At the DFT (LDA) level, Zn-Zr co-doped h-BN-like GaN (16.7% Zn, 16.7% Zr of cation sites), constrained to be planar (-2% biaxial strain relative to the wurtzite phase's (0001) plane, one Ga32Zn8Zr8N48 SQS cell) (remark: not checked against measurements) shows a relative energy with respect to the wurtzite film of 457.5 meV per formula unit. At the r2SCAN+rVV10 level, layered hexagonal (held flat) AlN with Ca on 16.7% of the cation sites and Zr on 16.7% of the cation sites (clamped to the wurtzite phase's (0001) plane at -1% biaxial strain, one quasi-random Al32Ca8Zr8N48 cell) (remark: not checked against measurements) shows a relative energy with respect to the wurtzite film of 364.4 meV per formula unit. At the DFT-PBEsol level, layered hexagonal (held flat) GaN with Ca on 8.33% of the cation sites and Zr on 8.33% of the cation sites (clamped to the wurtzite phase's (0001) plane at +2% biaxial strain, one quasi-random Ga40Ca4Zr4N48 cell) (remark: not checked against measurements) shows a relative energy with respect to the wurtzite film of 320.7 meV per formula unit. At the r2SCAN+rVV10 level, layered hexagonal (held flat) AlN with Mg on 25% of the cation sites and Ta on 12.5% of the cation sites (clamped to the wurtzite phase's (0001) plane at -3% biaxial strain, one quasi-random Al30Mg12Ta6N48 cell) (remark: not checked against measurements) shows a relative energy with respect to the wurtzite film of 456.4 meV per formula unit.